Calculated properties

Compound	Symmetry	Case	Theory	Base-10 logarithm of the conduction-band electron concentration (cm⁻³) at T = 300 K
trigonal GaAlN₂	#156	density: 18, kelvin: 300, masses: electron 0.25 hole 2.75	py-sc-fermi	17.6